Computed values

Crystal	Space group	Theory	Remark	Heat of formation [eV per atom]
CoFeTaTi	No. 216	RPA@PBEsol	doubtful: it includes the strain energy of another functional's geometry	-0.21